First-principles data

| Compound | Space group | System | Theory | Result |
|---|---|---|---|---|
| ZnIn₂SnO₆ | R3 | Sb substitutional on Sn (Sb_Sn), 1 of 7 replaced | HSE06 | calculated widest band gap in the vicinity of the Fermi level 2.742 eV; calculated HOMO-LUMO energy gap ΔEHL 0.000 eV |
| Ti₂Sn₂S₅Se₃ | Cm | - | r²SCAN | calculated widest band gap in the vicinity of the Fermi level 0.246 eV; calculated HOMO-LUMO energy gap ΔEHL 0.246 eV |
| KNa₂ScBr₆ | R3 | neutral Br monovacancy (V_Br) (next to 1 Sc), 40-atom supercell | DD-r²SCANH | calculated widest band gap in the vicinity of the Fermi level 4.059 eV; calculated HOMO-LUMO energy gap ΔEHL 1.891 eV; net spin magnetisation per cell 1 Bohr magnetons; highest spin moment of any atom 0.815 Bohr magnetons |
| wattersite (CrHg₅O₆) | - | neutral O monovacancy (V_O) (site 3 of 3), 24-atom supercell | PBEsol | calculated widest band gap in the vicinity of the Fermi level 0.890 eV; calculated HOMO-LUMO energy gap ΔEHL 0.890 eV |
| NaPb₂O₆I | P2₁/c | N substitutional on O (N_O) (site 3 of 3), 1 of 24 replaced | GW (G0W0 from r²SCAN) | calculated widest band gap in the vicinity of the Fermi level 2.236 eV; calculated HOMO-LUMO energy gap ΔEHL 2.236 eV |
| wurtsalt ZnZrN₂ | - | - | HISS | calculated widest band gap in the vicinity of the Fermi level 3.832 eV; calculated HOMO-LUMO energy gap ΔEHL 3.832 eV |
| Ba₂Ag₂Se₃ | P1̄ | Ni substitutional on Ag (Ni_Ag) (site 2 of 2), 1 of 8 replaced | HSE12 | calculated widest band gap in the vicinity of the Fermi level 2.189 eV; calculated HOMO-LUMO energy gap ΔEHL 2.189 eV; net spin magnetisation per cell 1 Bohr magnetons; highest spin moment of any atom 0.993 Bohr magnetons |
| InGa6P2As5 | Cm | - | HSE06 | calculated widest band gap in the vicinity of the Fermi level 1.509 eV; calculated HOMO-LUMO energy gap ΔEHL 1.509 eV |